DFT results

With r²SCAN + a Boltzmann size-effect model, we obtain for hexagonal SrAg₅ [P6/mmm, No. 191] ((11-20) top surface, current along [0001], single crystal with fully diffuse surfaces) (remark: not checked against measurements; its bulk resistivity comes from a calculation that missed its lab check) a thin-film resistivity at 295 K and 5 nm thickness of 10.4 μΩ-cm, a thin-film resistivity at 295 K and 10 nm thickness of 7.60 μΩ-cm and a thin-film resistivity at 295 K and 20 nm thickness of 6.11 μΩ-cm.
Calculations on tetragonal SrAg₂Si₂ [I4/mmm, No. 139] (averaged over orientations, single crystal with fully diffuse surfaces) with r²SCAN with spin–orbit coupling + a Boltzmann size-effect model (remark: not checked against measurements; its bulk resistivity comes from a calculation that missed its lab check) yield a thin-film resistivity at 295 K and 5 nm thickness of 24.8 μΩ-cm, a thin-film resistivity at 295 K and 10 nm thickness of 18.0 μΩ-cm, a thin-film resistivity at 295 K and 20 nm thickness of 14.2 μΩ-cm and a thin-film resistivity at 295 K and 50 nm thickness of 11.8 μΩ-cm.